Computed values

| Crystal | Symmetry | Theory | Bandgap calculated with the DD-RSH-CAM functional [eV] | experiment |
|---|---|---|---|---|
| Zn2SeS | P-4m2, no. 115 | DD-RSH-CAM | 3.38 | - |
| Gd2S3-type Sc2O3 | Pnma | DD-RSH-CAM | 4.90 | Sc2O3 (Ia-3): band gap = 6.0 eV (approximate) |